Simulation summary

We ran r2SCAN on SrPdPt4 (P-6m2) and found that its second-order elastic constant C11 is 247 GPa, its second-order elastic constant C12 is 112 GPa, its second-order elastic constant C13 is 118 GPa, its second-order elastic constant C33 is 335 GPa and its second-order elastic constant C44 is 71.6 GPa.